gaseous CrF5, name: chromium pentafluoride by ωB97X-D3(BJ) → shortest Cr-F distance (center to ligand) 1.663 Å, longest Cr-F distance (center to ligand) 1.734 Å, smallest F-Cr-F angle 89 degrees, largest F-Cr-F angle 177 degrees